Simulation summary

| crystal | space group | method | formation energy from the elements [eV per atom] |
|---|---|---|---|
| TiNiP (titanium nickel phosphide) | P6_3/mmc, hexagonal | r²SCAN | -1.00 |